Computed values

## KZnP (space group No. 194), Sn substituting for P, substitution level 1/8
WC results
remark: doubtful: the moment doesn't fit the electron count, so bands are partly filled on this k-mesh
net spin magnetisation per cell: 0.546 μ_B
maximum spin magnetic moment on a single atom: 0.085 μ_B

## KTiPSe5 (space group No. 2), neutral P-on-Se antisite defect (site 4 of 4), calculated in a cell of 32 atoms
DFT-r2SCAN results
net spin magnetisation per cell: 1 μ_B
maximum spin magnetic moment on a single atom: 0.327 μ_B

## Cu3Au-type VPt3, Y substituting for vanadium, substitution level 1/8
DFT-PBEsol results
remark: doubtful
net spin magnetisation per cell: 8.096 μ_B

## Ga2GeO5 (space group Pnnm), Fe substituting for Ge, 1 in 4
DFT-r2SCAN results
net spin magnetisation per cell: 4 μ_B
maximum spin magnetic moment on a single atom: 3.078 μ_B

## HfZrSn2Se8 (space group No. 164), I substituting for Se (site 2 of 4), substitution level 1/24
r²SCAN+D3(BJ) results
remark: doubtful
net spin magnetisation per cell: 0.296 μ_B
maximum spin magnetic moment on a single atom: 0.022 μ_B

## Li2TlI3 (space group No. 115), neutral Tl vacancy, calculated in a cell of 48 atoms
r²SCAN+rVV10 results
net spin magnetisation per cell: 1 μ_B
maximum spin magnetic moment on a single atom: 0.052 μ_B

## ZnV2O4 (space group No. 160), neutral vanadium vacancy (4-fold site), calculated in a cell of 28 atoms
DFT-r2SCAN results
net spin magnetisation per cell: 11 μ_B
maximum spin magnetic moment on a single atom: 1.452 μ_B

## Mg6SSe5 (space group No. 12), Sb substituting for S, substitution level 1/4
r²SCAN+D3(BJ) results
net spin magnetisation per cell: 1 μ_B
maximum spin magnetic moment on a single atom: 0.346 μ_B